DFT results

- (111) face of bare copper, ordered monolayer of the phosphonic acid C4H11O3P (R-PO(OH)2 → RPO3H* + ½ H2, R = butyl), surface density 3.64 molecules per nm², 1 in each cell: optB88-vdW on rev-vdW-DF2 geometries (remark: not checked against measurements; noisy by about 0.05 eV) work function of the uncoated surface 5.08 eV
- (110) face of bare molybdenum, ordered monolayer of the amine C10H6F17N (R-NH2 → RNH2*, R = 1H,1H,2H,2H-perfluorodecyl), surface density 2.86 molecules per nm², 1 in each cell: optB88-vdW on rev-vdW-DF2 geometries (remark: not checked against measurements; noisy by about 0.05 eV) work function of the uncoated surface 4.84 eV
- (110) face of bare tungsten, ordered monolayer of the carboxylic acid C9H18O2 (R-COOH → RCOO* + ½ H2, R = octyl), surface density 4.04 molecules per nm², 2 in each cell: rev-vdW-DF2 (remark: not checked against measurements) work function of the uncoated surface 5.07 eV